Simulation summary

formula	symmetry	system	functional	remark	result
PdGe	P213	at 15 GPa	r²SCAN	-	lattice parameter along the a axis 4.861 angstrom; mass per unit volume 10.35 g/cm^3; average nearest-neighbor distance ⟨d<sub>NN</sub>⟩ 2.584 angstrom; minimum first-shell distance around Pd 2.584 angstrom; maximum distance from Pd to its first-shell neighbors 3.003 angstrom; relative volume change -8.590 %
MgZnSSe	Pmm2	-	DD-r²SCANH	-	theoretical energy gap 3.8 eV
CaMgBiCl	R-3m	-	LAK	doubtful: it includes the strain energy of another functional's geometry	formation enthalpy -1.3 eV/atom
rhombohedral lithium hexachlorohafnate	No. 148	-	LDA (VWN)	doubtful	CBM effective mass 2.60 m0
rhombohedral Li<sub>6</sub>As<sub>2</sub>O<sub>6</sub>SeS	No. 146	-	r²SCAN	-	CBM effective mass 1.12 m0
trigonal InAlPAs	No. 156	+3% shear strain between [1-100] and [0001]	GGA-PBEsol	-	lowest Γ-point phonon frequency excluding acoustic modes (imaginary reported as negative) 40.25 cm^-1
orthorhombic PtIrGe<sub>2</sub>	No. 26	-	GGA-PBEsol	-	DOS within ~0.2 eV of E<sub>F</sub> 0.158 states/eV per atom; polycrystalline shear modulus in the Voigt-Reuss-Hill approximation 81.17 GPa; Young's modulus (Voigt–Reuss–Hill average) 212.3 GPa; polycrystalline Poisson's ratio ν (Hill average) 0.308; longitudinal sound speed in the polycrystalline material 4.564 km/s; polycrystalline shear wave velocity 2.404 km/s
rhombohedral ZnCd<sub>4</sub>S<sub>2</sub>Te<sub>3</sub>	No. 160	-	r²SCAN	-	formation enthalpy -0.6 eV/atom
tetragonal TaNi<sub>2</sub>Si<sub>2</sub>	No. 139	-	r²SCAN	-	ρ<sub>0λ</sub> along c 11.90 10⁻¹⁶ Ω m²
Na3VS2Se2	Cmm2	-	r²SCAN	-	volume 41 Å³/atom
CsAgTe	P63/mmc	-	SevenNet-0 (machine-learned potential)	-	formation enthalpy -0.7 eV/atom
orthorhombic Na<sub>4</sub>In<sub>2</sub>PSb	No. 38	on the lattice of Na4Ag2PSb	DFT-LDA	-	DOS within ~0.2 eV of E<sub>F</sub> 0.506 states/eV per atom
tetragonal Ca<sub>2</sub>AgGa	No. 123	-	HSE	doubtful	mean Fermi speed 6.187 10⁵ m/s
rhombohedral LiRuAs<sub>2</sub>O<sub>6</sub>	No. 146	-	HISS	not the ground state; doubtful	theoretical energy gap 2.6 eV
tetragonal ScTaGa	No. 129	-	GGA-PBEsol	-	ρ<sub>0λ</sub> along c 88.44 10⁻¹⁶ Ω m²; polycrystalline Poisson's ratio ν (Hill average) 0.371
tetragonal Nb<sub>2</sub>Ni	No. 140	+0.8% biaxial strain in the (100) plane	r²SCAN	-	unit-cell parameter c 4.896 angstrom; mass per unit volume 8.625 g/cm^3; average nearest-neighbor distance ⟨d<sub>NN</sub>⟩ 2.569 angstrom; minimum first-shell distance around Ni 2.448 angstrom; maximum distance from Ni to its first-shell neighbors 2.646 angstrom; strain perpendicular to the (100) plane -0.851 %
HfAs2	P4/nmm	-	GGA-PBEsol	-	B<sub>0</sub> 125 GPa
monoclinic Cs<sub>2</sub>Cd<sub>2</sub>SSe<sub>2</sub>	No. 12	-2% biaxial strain in the (100) plane	r²SCAN	-	volume 33 Å³/atom
orthorhombic Hf<sub>2</sub>PtPd	No. 38	-	MACE-MPA-0 (machine-learned potential)	-	formation enthalpy -0.9 eV/atom
AgHg2AlTe4	I-42m	-	PET-OMat-S+D3(BJ) (machine-learned potential)	-	formation enthalpy -0.2 eV/atom
tetragonal Ba<sub>2</sub>HfTaO<sub>6</sub>	No. 123	-	r²SCAN	-	phonon contribution to the basal-plane electrical resistivity at 300 K 25.30 micro-ohm cm; phonon-limited electrical resistivity ρ<sub>c</sub> at 300 K 22.67 micro-ohm cm; electron-phonon coupling strength λ 0.267; mean free path of electrons at 300 K 9.873 nm
rhombohedral SrNiCuGa	No. 160	-	rVV10	-	formation enthalpy -0.3 eV/atom
SrPdCl4	I4/mcm	-	PET-OMat-S+D3(BJ) (machine-learned potential)	-	volume 25 Å³/atom
cubic Ru<sub>2</sub>Si	No. 225	-	r²SCAN+rVV10	-	DOS within ~0.2 eV of E<sub>F</sub> 1.053 states/eV per atom; mean Fermi speed 5.152 10⁵ m/s